First-principles data

We ran PBEsol+SOC on FeCo4Pt (P6/mmm) and found that its near-Fermi-level density of states (DOS, window half-width ≈ 0.2 eV) is 0.810 states/eV per atom, its highest spin magnetic moment among all atomic sites is 2.627 Bohr magnetons and its maximum on-site orbital magnetic moment (absolute value) is 0.073 Bohr magnetons.

When the (001) surface of Pd2Ni (I4/mmm) (5.4 Å film) is calculated with GGA-PBEsol, the mean nearest-neighbour distance is 2.548 Å, the vertical distance between the film's topmost and bottommost nuclei is 3.365 Å and the minimum distance between any two atoms is 2.548 Å.

When a neutral V_Ti center in Ti₂Si₃ (P6₃/mmc) (40-atom supercell) is calculated with HSE06 hybrid DFT, the near-Fermi-level density of states (DOS, window half-width ≈ 0.4 eV) is 0.372 states/eV per atom.

When a neutral V_S center in Pd₅ScS (P4/mmm) (28-atom supercell, elemental reference states) is calculated with optB88-vdW (remark: doubtful: it includes the strain energy of another functional's geometry), the formation energy is 1.15 eV.

We ran r2SCAN-L on a (010) slab of AlIn₂NiIr₂Ti₃ (Amm2) (12.6 Å thick) (remark: doubtful: it includes the strain energy of another functional's geometry) and found that its E_surf is 1.70 J m-2.

We ran r2SCAN meta-GGA on a Ni_Co center in CoSi₄ (P3₁21) (sublattice concentration 1/6) and found that its substitutional energy is 0.48 eV.

We ran WC on a (100)-oriented film of Sn₂InNi₂ (~9 Å thick ({100} of the parent tetragonal lattice), outermost Sn replaced by Sb) (remark: doubtful) and found that its near-Fermi-level density of states (DOS, window half-width ≈ 0.2 eV) is 0.539 states/eV per atom.

We ran r2SCAN+D3(BJ) on a Ti_Mo center in A15 IrMo₃ (sublattice concentration 1/24) and found that its near-Fermi-level density of states (DOS, window half-width ≈ 0.4 eV) is 1.005 states/eV per atom.

We ran rVV10 on a neutral V_Sn center (site 2 of 2) in Sn₂ZrHfS₈ (P2/m) (24-atom supercell) (remark: doubtful) and found that its net magnetic moment of the simulation cell (spin only) is 0.227 Bohr magnetons and its highest spin magnetic moment among all atomic sites is 0.040 Bohr magnetons.

When a (100) slab of Zn₂CdO₃ (I4̄m2) (6.6 Å thick) is calculated with r2SCAN meta-GGA, the E_vac − E_CBM is 4.71 eV.

We ran OFR2 on AgCaF₄ (I4₁/a) (remark: doubtful: it includes the strain energy of another functional's geometry) and found that its formation energy per atom is -2.45 eV per atom.

We ran r2SCAN meta-GGA on a (112̄0) slab of Hf₂MgC (R3̄m) (4.9 Å thick) and found that its electron work function is 3.36 eV.